{"formula": "tetragonal BaV3Au", "sg": "P4/nmm", "xc": "r2SCAN meta-GGA", "density [g/cm3]": 7.29, "energy above the convex hull of competing phases [meV/atom]": 261, "energy of cohesion [eV atom⁻¹]": 3.95, "DOS at E_F [per eV per atom]": 1.25}
{"formula": "monoclinic ScOsO4", "sg": "P21/c", "xc": "r2SCAN meta-GGA", "density [g/cm3]": 7.38, "energy above the convex hull of competing phases [meV/atom]": -25, "energy of cohesion [eV atom⁻¹]": 6.19}
{"formula": "tetragonal FePd2Ag", "sg": "P4/mmm", "xc": "r2SCAN meta-GGA", "density [g/cm3]": 10.43, "energy above the convex hull of competing phases [meV/atom]": 84, "energy of cohesion [eV atom⁻¹]": 3.98, "DOS at E_F [per eV per atom]": 0.33}
{"formula": "orthorhombic Nb3As4", "sg": "Pnma", "xc": "r2SCAN+rVV10", "density [g/cm3]": 7.52, "energy above the convex hull of competing phases [meV/atom]": 184, "energy of cohesion [eV atom⁻¹]": 5.21, "DOS at E_F [per eV per atom]": 0.41}